Calculations on ZnMn2O4 in I41/amd with r²SCAN+U yield a conduction-band effective mass parallel to the ab plane of 0.95 mₑ and an effective electron mass in the c direction of 3.2 mₑ.

With DFT (r2SCAN), we obtain for CuF8HgLi2 in C2/m, No. 12 an electron effective mass along the b axis of 6.7 mₑ and an effective mass of electrons at an angle of 10° to [101] of 7.4 mₑ.

With r²SCAN+rVV10, we obtain for HgAlTeBr in P3m1 a conduction-band effective mass parallel to the ab plane of 0.26 mₑ and an effective electron mass in the c direction of 0.78 mₑ.

Calculations on K3Ag2PdF9 in P-3m1 with DFT (r2SCAN) yield a conduction-band effective mass parallel to the ab plane of 0.58 mₑ and an effective electron mass in the c direction of 1.4 mₑ.

With r²SCAN+rVV10, we obtain for Br6GeRbSb in P312, No. 149 a conduction-band effective mass parallel to the ab plane of 0.68 mₑ and an effective electron mass in the c direction of 1.5 mₑ.

With r²SCAN+rVV10, we obtain for In4Se7Sn in Pmn21, No. 31 an electron effective mass along the b axis of 0.52 mₑ, an effective electron mass in the c direction of 0.75 mₑ and an electron effective mass along the a axis of 2.3 mₑ.

With DFT (r2SCAN), we obtain for LiO9P3Zn in P212121, No. 19 an electron effective mass along the b axis of 0.52 mₑ, an electron effective mass along the a axis of 0.52 mₑ and an effective electron mass in the c direction of 0.54 mₑ.

Calculations on Mg3O14Si4V2 in C2/c, No. 15 with r²SCAN+U yield an effective electron mass in the c direction of 14 mₑ.